Simulation summary

Q: What does one-shot HSE06 on r2SCAN+rVV10 orbitals and geometries give for a freestanding ZrO2 membrane with (210) faces and 3 cation layers, derived from the antipolar orthorhombic Pbca polymorph (indexed on a 10.1 × 5.3 × 5.1 Å cell, bare) (remark: not checked against measurements)?
A: The bulk energy of the parent phase with respect to monoclinic P21/c bulk is 54.5 meV per cation.

Q: What does rev-vdW-DF2 give for a single Ru adatom on bare GaAs(110) (remark: the same calculation in r2SCAN+rVV10 missed its lab check on barriers; it lies within the top layers, so is no ordinary adatom; assumes that the spin changes freely along the path; functionals disagree on its spin)?
A: The minimum activation energy for surface diffusion by hopping is 0.991 eV and the E_d (hopping, second easiest direction) is 2.118 eV.

Task: estimate the hybrid DFT (HSE06) result for Pt(i) diffusion in IGZO (InGaZnO4) (P2/m) (with its cations ordered, path: the lowest for long-range travel along one line, charge +2) (remark: a rival form or path lies close; not checked against measurements).
Answer: migration volume (positive if pressure raises the barrier) 2.2 Å³, strain derivative of the migration barrier for biaxial strain in the (001) plane (tensile positive) 46 meV/% and dE_m/dε (uniaxial stress ∥ [100], tensile ε > 0) -17 meV/%

Task: estimate the DFT (PBEsol) result for Al/F co-substituted tetragonal HfO2 of space group P42/nmc, with Al on 6.25% of cation sites and F on 3.12% of anion sites (stress-free, one quasi-random Hf30Al2O62F2 cell) (remark: the same calculation in r2SCAN+rVV10 missed its lab check).
Answer: relative energy (polar Pca2_1 phase = 0) 37.5 meV per formula unit